Computed values

At the PBEsol level, CsKMgSe2 (P-4m2) (on the lattice of CsKMgTe2) shows a CBM effective mass of 0.26 m0.

At the PBE+U level, CuNiO<sub>4</sub>W (Cmcm) shows a V/N of 11.9 Å³/atom.